Calculated properties

1. RbSn2(AsO4)3 (R-3c): r2SCAN meta-GGA Rb 4p orbital occupancy per atom 6.0, barycentre of the filled part of the Rb 4p band referenced to the valence band edge Ev -7.75 eV, Sn 5s orbital occupancy per atom 0.6, barycentre of the filled part of the Sn 5s band referenced to the valence band edge Ev -7.43 eV, Sn 5p orbital occupancy per atom 0.9, barycentre of the filled part of the Sn 5p band referenced to the valence band edge Ev -4.80 eV